Calculated properties

Compound & Case & Method & Remark & Height of its centre of mass above the sheet's mid-plane [Å] & in-plane distance from the molecule's centre of mass to the defect centre [Å] & Angle between the line from the molecule's O to the mean of its H and the normal that points away from the sheet [degrees] & Molecular Bader charge [e] & Shortest interatomic distance between the molecule's oxygen and the sheet's hydrogen [Å] & Shortest distance from the molecule's H to the sheet's H [Å] \\
\hline
one H2O molecule on free-standing monolayer h-BN with a ten-atom hole (two fused rings) whose 8 rim atoms each carry one H & the relaxed defect's two sides differ, and one is called the upper, in its physisorption well on the upper side & r²SCAN+rVV10 & the molecule can also react with the sheet & 1.10 & 0.14 & 70 & 0.00 & 2.18 & 1.99 \\